DFT results

We ran r²SCAN+rVV10 on Rb2InP2S7 in C2/m and found that its m_h* along b is 1.4 m_0, its hole effective mass at 19° from the normal to the ab plane is 4.0 m_0 and its hole effective mass at 19 degrees from the crystallographic a direction is 29 m_0.